Computed values

TaPt4 [I4/m], (3 0 1) face by r2SCAN meta-GGA -> surface energy 2.05 J/m2